Simulation summary

Q: What does r2SCAN+rVV10 give for ZrMoGe (Pnma, orthorhombic)?
A: The net magnetic moment is 0.0 μB/atom.

Task: estimate the r2SCAN result for Lu3MgCo2 (P4/mmm, tetragonal).
Answer: net magnetic moment 0.2 μB/atom

Task: estimate the r2SCAN result for Ti7Re(CO3)16 (P-1, triclinic) (remark: the magnetic order is undecided).
Answer: net magnetic moment 0.0 μB/atom

Task: estimate the r2SCAN result for Li8Hg (I4/mmm, tetragonal).
Answer: net magnetic moment 0.0 μB/atom

Q: What does optB86b-vdW give for Tl2SrTe2 (R-3m, rhombohedral)?
A: The net magnetic moment is 0.0 μB/atom.

Task: estimate the r2SCAN+rVV10 result for Sc12Ni6Al (Im-3, cubic) (remark: the magnetic order is undecided).
Answer: net magnetic moment 0.1 μB/atom

Q: What does r2SCAN give for chalcopyrite MgSnAs2 (I-42d, tetragonal)?
A: The net magnetic moment is 0.0 μB/atom.

Q: What does r2SCAN give for spinel CuRh2S4 (Fd-3m, cubic)?
A: The net magnetic moment is 0.0 μB/atom.

Q: What does r2SCAN+rVV10 give for Be (P63/mmc)?
A: The net magnetic moment is 0.0 μB/atom.

Q: What does r2SCAN give for diyttrium trisulfide (Y2S3) (Fddd, orthorhombic)?
A: The net magnetic moment is 0.0 μB/atom.

Q: What does r2SCAN+rVV10 give for Li15Mg4Ge (P4/mmm, tetragonal) (remark: the magnetic order is undecided)?
A: The net magnetic moment is 0.0 μB/atom.

Task: estimate the LDA result for aluminium orthophosphate (AlPO4) (P21, monoclinic).
Answer: net magnetic moment 0.0 μB/atom